{"compound": "an extra Mg atom in amorphous Pd80Si20", "system": "relaxed from the largest voids, mean over sites", "method": "r²SCAN", "remark": "not checked against measurements; a learned potential made the glass; other atoms move most in some hops", "solution energy at the saddle point of the lowest-barrier hop, relative to bulk Mg [eV]": -0.04}
{"compound": "Ge atom inserted into amorphous Ru70Ta30", "system": "inserted into the largest voids, then relaxed, average over sites", "method": "RPBE on r2SCAN geometries", "remark": "not checked against measurements; a learned potential made the glass; other atoms move most in some hops", "solution energy at the saddle point of the lowest-barrier hop, relative to bulk Ge [eV]": 0.80}
{"compound": "Mo atom inserted into amorphous W2C", "system": "inserted into the largest voids, then relaxed, average over sites", "method": "RPBE on r2SCAN geometries", "remark": "the same calculation in r2SCAN missed its lab check; a learned potential made the glass; an estimate, as the glass settled further at some sites; single hops understate the barrier to diffusion", "solution energy at the saddle point of the lowest-barrier hop, relative to bulk Mo [eV]": 3.40}
{"compound": "an extra Nb atom in amorphous Pd80Si20", "system": "relaxed from the largest voids, mean over sites", "method": "PBEsol on r2SCAN geometries", "remark": "not checked against measurements; a learned potential made the glass; other atoms move most in some hops", "solution energy at the saddle point of the lowest-barrier hop, relative to bulk Nb [eV]": 0.96}
{"compound": "P atom inserted into amorphous Cu50Ta50", "system": "inserted into the largest voids, then relaxed, average over sites", "method": "RPBE on r2SCAN geometries", "remark": "not checked against measurements; a learned potential made the glass; some hops end in hardly any well; other atoms move most in some hops", "solution energy at the saddle point of the lowest-barrier hop, relative to bulk P [eV]": -0.29}
{"compound": "Au atom inserted into amorphous Ru50Ti50", "system": "inserted into the largest voids, then relaxed, average over sites", "method": "PBEsol on r2SCAN geometries", "remark": "not checked against measurements; a learned potential made the glass; other atoms move most in some hops", "solution energy at the saddle point of the lowest-barrier hop, relative to bulk Au [eV]": 1.18}